Calculated properties

rhombohedral ordered In$_{0.8}$Al$_{0.2}$P$_{0.2}$As$_{0.8}$ (R3m, rhombohedral), (11$\bar{2}$0)-oriented surface, 8.6 Å thick layer by PBE => mean distance to the nearest neighbour 2.570 Å, distance between the film's outermost nuclei 7.204 Å, shortest distance between two atoms 2.455 Å
monoclinic intermetallic Fe$_{3}$CoNi$_{2}$ (C2/m, monoclinic), (010)-oriented surface, 3.6 Å thick layer by PBE => surface energy 2.32 J/m2